- a-InGaZnO4 cooled at a rate of 3 × 10¹² K/s, O atom (bonded to 2 Ga and 1 Zn; 3.15 Å from the defect) at an O vacancy (charge +2; the missing O was bonded to 1 In, 1 Ga and 1 Zn; nearest metals Zn at 2.3 Å, Zn at 2.8 Å, Ga at 3.0 Å, Ga at 3.0 Å and In at 3.2 Å): LAK on r²SCAN geometries (remark: such values missed their lab check; a learned potential made the glass) quadrupole coupling C_Q of ¹⁷O -4.59 MHz